First-principles data

1. the transition state in the aqueous cleavage of the Sc-O bond of ScF2(H2O)-OSc(OH)2(H2O) (a cluster model of Sc2O3) by acid hydrolysis with H3O⁺, 3 further explicit waters, etchant at 1 mol/L, hydrolysis; at this point: Sc-O breaks: B3LYP-D4/C-PCM distance between the central Sc and the leaving O 3.033 Å, absolute value of the imaginary frequency 100 cm-1